Calculated properties

formula & case & method & remark & ω_harm [cm^-1] & ω_harm (D in place of H) [cm^-1] \\
\hline
hydroxylated (101) face of α-cristobalite SiO2 with 4.9 OH nm⁻² present as single silanols & band of the torsion of OH bonded to Ge (mixed with the Ge-O stretch of OH bonded to Ge; the higher in wavenumber of 2 such; one mode per cell) at the reacting site after the step Ge-O-H* + Hf(NMe2)4 → Ge-O-Hf(NMe2)3* + HNMe2 (earlier: GeCl4 binds at O-H and loses Cl as HCl, then H2O replaces the grafted group's Cl with OH, releasing HCl (three times)), 1.6 nm² supercell & r²SCAN+rVV10 & such values missed their lab check in r2SCAN+rVV10; the product may have lower forms & 775 & 556 \\